Calculated properties

TaZr<sub>2</sub>C<sub>2</sub> in C2/c by PET-OMat-S (machine-learned potential) => Voigt–Reuss–Hill shear modulus 115.5 GPa, E<sub>Hill</sub> 283.1 GPa, ν<sub>VRH</sub> 0.225, polycrystalline P-wave velocity 6.122 km s⁻¹, aggregate shear-wave velocity V<sub>S</sub> 3.647 km s⁻¹, elastic-constant Debye temperature T<sub>D</sub> 489.4 K
FeMnCs<sub>2</sub>C<sub>6</sub>N<sub>6</sub> in Fm-3m by SevenNet-0 (machine-learned potential) => Voigt–Reuss–Hill shear modulus 6.42 GPa, E<sub>Hill</sub> 18.73 GPa, elastic stiffness c11 83.76 GPa, elastic stiffness c12 73.62 GPa, elastic stiffness c44 7.51 GPa, ν<sub>VRH</sub> 0.460
Fe3Pt in Immm by PET-OMat-S (machine-learned potential) => Voigt–Reuss–Hill shear modulus 57.74 GPa, E<sub>Hill</sub> 154.8 GPa, ν<sub>VRH</sub> 0.340, polycrystalline P-wave velocity 4.533 km s⁻¹, aggregate shear-wave velocity V<sub>S</sub> 2.231 km s⁻¹, elastic-constant Debye temperature T<sub>D</sub> 317.4 K
C7H4BrNS in P21 by SevenNet-0+D3(BJ) (machine-learned potential) => Voigt–Reuss–Hill shear modulus 3.89 GPa, E<sub>Hill</sub> 10.55 GPa, ν<sub>VRH</sub> 0.356
HgRuBa<sub>2</sub>O<sub>6</sub> in Fm-3m by MACE-MPA-0 (machine-learned potential) => Voigt–Reuss–Hill shear modulus 31.03 GPa, E<sub>Hill</sub> 84.73 GPa, elastic stiffness c11 151.6 GPa, elastic stiffness c12 81.21 GPa, elastic stiffness c44 28.54 GPa, ν<sub>VRH</sub> 0.365
CBrN in R3m, on the lattice of CIN by rVV10 => Voigt–Reuss–Hill shear modulus 3.15 GPa, E<sub>Hill</sub> 7.34 GPa, elastic stiffness c11 4.40 GPa, elastic stiffness c12 0.84 GPa, elastic stiffness c13 -1.00 GPa
AlCu<sub>2</sub>Au in P4/mmm by MACE-MPA-0 (machine-learned potential) => Voigt–Reuss–Hill shear modulus 46.61 GPa, E<sub>Hill</sub> 125.9 GPa, elastic stiffness c11 176.5 GPa, elastic stiffness c12 128.0 GPa, elastic stiffness c13 118.4 GPa, elastic stiffness c33 184.0 GPa
ZnBaNaSb in F-43m by r²SCAN => Voigt–Reuss–Hill shear modulus 10.48 GPa, E<sub>Hill</sub> 27.73 GPa, elastic stiffness c11 44.83 GPa, elastic stiffness c12 16.75 GPa, elastic stiffness c44 8.60 GPa